amorphous In-Ga-Zn oxide (In:Ga:Zn = 3:1:1), Zn atom (bonded to 4 O; 3.70 Å from the defect) at interstitial H (charge -1; as a hydroxyl; nearest metals Zn at 2.6 Å, In at 2.9 Å, In at 2.9 Å, Ga at 3.0 Å and In at 3.1 Å) by LAK on r²SCAN geometries (remark: such values missed their lab check; a learned potential made the glass; it may ionize in a larger cell; metals trap two of the electrons, and in HSE06 such forms are almost never as stable as charge +1) → zinc-67 quadrupolar coupling C_Q 26.7 MHz